Computed values

* UCoP2 (P4/nmm, no. 129), uniaxially strained by +3% along [001], zero transverse strain: GGA-PBEsol mean nearest-neighbour distance 2.473 angstrom, d_min(U–first shell) 2.834 angstrom, largest U–ligand distance in the first coordination shell 3.075 angstrom
* NpRh2Ge2 (I4/mmm, no. 139): CHGNet 0.3.0 (machine-learned potential) volume per atom 18.0 Å³ per atom
* SrAsH (R3m, no. 160), -0.75% (0001) biaxial strain: r²SCAN volume per atom 22.2 Å³ per atom
* Hf4NbN4 (I4/m), at 20 GPa: GGA-PBEsol volume per atom 11.5 Å³ per atom
* Nb2Ni2Zn3 (C2/m, no. 12), uniaxial strain ε = -2% along [010]: GGA-PBEsol density of states N(E) averaged over approximately EF ± 0.2 eV 0.655 states/eV per atom, strain energy per atom 2.176 meV atom⁻¹, uniaxial tensile stress (negative in compression) -2.350 GPa
* Sc4Co2PdZn (R-3m), spins alternating (0001) planes: GGA-PBEsol magnetic moment 0.00 μ_B/atom
* GeP2O6F2 (P-3, no. 147): optPBE-vdW (remark: doubtful) mh* (harmonic average over directions) 3.113 m0
* Bi2SbGaS6 (R3m), at 1.5 GPa: HSE06+D3(BJ) CBM effective mass 0.25 m0
* InGa5Te3Se3 (Cm, no. 8): rev-vdW-DF2 computed energy gap 0.70 eV
* HfPd8 (I4/mmm): r2SCAN+SOC density of states N(E) averaged over approximately EF ± 0.2 eV 0.862 states/eV per atom
* Ni3Pt5Si4 (I-42m, no. 121), I-42m site ordering, fraction of unlike pairs = 42%: optPBE-vdW density of states N(E) averaged over approximately EF ± 0.4 eV 0.436 states/eV per atom, E − E(I-42m order, 75% unlike pairs) 23.59 meV atom⁻¹
* ordered HfS1.2Te0.8 (P3m1, no. 156): r2SCAN+rVV10 (remark: doubtful: it includes the strain energy of another functional's geometry) formation energy from the elements -1.50 eV atom⁻¹
* Pb3ZnSTe3 (R3m, no. 160), constrained to the Hg3ZnSTe3 lattice: TASK density of states N(E) averaged over approximately EF ± 0.2 eV 0.232 states/eV per atom
* MgScInAl (Pmmm, no. 47): PET-OMAD-S (machine-learned potential) (remark: without LO-TO splitting) highest Γ-point phonon frequency 282 cm-1
* LuI3O9 (P2_1/c, no. 14): r²SCAN volume per atom 15.2 Å³ per atom
* FeIr8 (I4/mmm, no. 139), under biaxial strain of +3% in the (001) plane, other dimensions fixed: r²SCAN mean nearest-neighbour distance 2.742 angstrom, d_min(Ir–first shell) 2.741 angstrom, largest Ir–ligand distance in the first coordination shell 2.793 angstrom
* HfTi2N (Cmmm, no. 65): r²SCAN formation energy from the elements -1.15 eV atom⁻¹
* PtAg3Ga4 (R3, no. 146): GGA-PBEsol volume per atom 16.1 Å³ per atom
* tetragonal KNbO3, strained +3.6% in shear between [110] and [001]: HSE06 computed Eg^dir 4.407 eV, strain energy per atom 2.726 meV atom⁻¹, tangential stress 2.779 GPa
* NbW4Mo2 (Cm, no. 8): r²SCAN unit-cell edge length a 18.32 angstrom, lattice constant b 4.499 angstrom, c-axis lattice parameter 2.753 angstrom, density ρ 15.01 g/cc, mean nearest-neighbour distance 2.728 angstrom, angle between the a and c axes of the conventional cell 95.82 °
* NbWC2 (Pmm2): GGA-PBEsol volume per atom 10.8 Å³ per atom
* CsLi3S2 (P-4m2): HSE06 volume per atom 23.5 Å³ per atom
* gamma-FeSi2, strained +1.5% in shear between [110] and [001]: HSE06 density of states N(E) averaged over approximately EF ± 0.2 eV 0.598 states/eV per atom, average vF 6.723 10⁵ m/s
* ReIr3 (P6_3/mmc, no. 194): HISS (remark: doubtful) density of states N(E) averaged over approximately EF ± 0.2 eV 0.748 states/eV per atom